DFT results

Calculations on rhombohedral PdAu2Sn4 intermetallic [R-3m, no. 166] (+2% strain applied along the [0001] axis) with MVS yield a mean density of states in a window of roughly ±0.2 eV centred on E_F of 0.377 states/eV per atom.
Calculations on cubic hafnium phosphide Hf4P [Pm-3m, no. 221] with PBEsol yield a mean density of states in a window of roughly ±0.2 eV centred on E_F of 1.039 states/eV per atom, a Voigt–Reuss–Hill shear modulus of 60.19 GPa, an aggregate Young's modulus Y (VRH) of 155.4 GPa, an elastic tensor component C11 of 276.0 GPa, an elastic tensor component C12 of 47.89 GPa and an elastic tensor component C44 of 38.08 GPa.
With HSE06, we obtain for tetragonal ordered Ta0.5Nb0.5Al3 [P4/mmm, no. 123] a computed bandgap energy of 0.00 eV.
Calculations on tetragonal mercury gallium sulfide HgGaS2 [I4/mcm, no. 140] with PBEsol (remark: doubtful: two programs disagree under PBEsol) yield a mean atomic volume of 21.7 Å³/atom.
Calculations on β-HfMo2O8 [C2/c] with r2SCAN (remark: without LO-TO splitting) yield a highest-frequency Γ mode without LO–TO splitting of 1025 1/cm.
Calculations on cubic NbCo2Cu intermetallic [Fm-3m, no. 225] with optB88-vdW yield a formation energy per atom of -0.10 eV/atom.
Calculations on hexagonal CHf2Sb [P63/mmc, no. 194] with HSE06 yield a mean atomic volume of 17.3 Å³/atom.
Calculations on LiAgGa2S4 [I-42m] (+2.4% biaxial strain in the (001) plane) with LDA yield a min. optical phonon freq. at Γ (imag. as negative) of 63.54 1/cm.